DFT results

According to HISS, an As vacancy near the interface of Al2O3 on As-terminated In0.5Ga0.5As(001) (1.1 Å into the In0.5Ga0.5As from interface 1, the upper As-terminated (001) face of In0.5Ga0.5As against Al2O3) (remark: one site in one model; shallow levels aren't counted) has a stable charge with the Fermi level at the VBM of In0.5Ga0.5As of 3 e and a stable charge with the Fermi level at the CBM of In0.5Ga0.5As of 1 e.
At the TASK level, an As vacancy near the interface of pseudomorphic In0.5Al0.5As on In0.5Ga0.5As(001) (5.1 Å into the In0.5Al0.5As from interface 1, at a site bonded to 2 Al + 2 In) (remark: one site in one model; shallow levels aren't counted) shows a stable charge with the Fermi level at the VBM of In0.5Ga0.5As of 1 e and a stable charge with the Fermi level at the CBM of In0.5Ga0.5As of -1 e.